gas-phase ion-pair formation e⁻ + InMe2(NiPr2) → InMe(NiPr2)⁺ + CH3⁻ + e⁻; PBE0-D3(BJ)//ωB97X-D3(BJ) (remark: not checked against measurements); thermodynamic threshold energy at 0 K: 8.18 eV
Si-I, vacancy–selenium complex (Va_Si–Se_Si), charge 0, spin 1, about C3v symmetry, nucleus: Se with 3 Si at 2.43 Å, part of the defect, 3.71 Å from the atom with the most spin; DD-PBE0 on HSE06 geometries (remark: the ground state is unsure; the isotropic part lacks core polarization); selenium-77 isotropic hfcc: -24.6 MHz; uniaxial hyperfine parameter (A∥ − A_iso)/2 of selenium-77: 0.32 MHz